DFT results

| Compound | Space group | System | Functional | Result |
|---|---|---|---|---|
| CaAl$_2$Cu$_4$ | I4/mmm | using the CaMg$_2$Cu$_4$ cell parameters | r²SCAN | density of states within about 0.2 eV of the Fermi level 0.319 states/eV per atom |
| Ca$_3$MgN | Pm-3m | using the Sr$_3$MgN cell parameters | r²SCAN | density of states within about 0.2 eV of the Fermi level 0.643 states/eV per atom; Drude plasma energy (mean over directions) 3.252 eV; resistivity times mean free path, ρλ (mean over directions) 21.29 10⁻¹⁶ Ω m² |